## orthorhombic Sc2Cu2Sn(110) slab in Cmmm, 7.9 Å film
HSE06 hybrid DFT results
WF: 3.25 eV